Simulation summary

The complex formed by substitutional Sr on the Zr site and an O vacancy defect in m-ZrO2 (charge -1, spin 1/2, on the O site with 3 Zr at a mean 2.09 Å, about C1 symmetry, nucleus: Zr with 7 O at 2.04 to 2.29 Å, 3.53 Å from the atom with the most spin) was studied in DD-PBE0 on HSE06 geometries (remark: hardly checked against measurements for such a metal; the orbital term is left out, and may be large; the isotropic part lacks core polarization), where its axial hyperfine parameter b of ⁹¹Zr (defined by A∥ = a + 2b) equals -0.70 MHz. Within DD-PBE0 on HSE06 geometries, the complex formed by substitutional Lu on the Hf site and substitutional Zr on the Hf site in m-HfO2 (charge +1, spin 1, about C1 symmetry, nucleus: Zr with 7 O at 2.07 to 2.18 Å, part of the defect, 3.69 Å from the atom with the most spin) (remark: the isotropic part lacks core polarization) is found to have an axial hyperfine parameter b of ⁹¹Zr (defined by A∥ = a + 2b) of -0.37 MHz.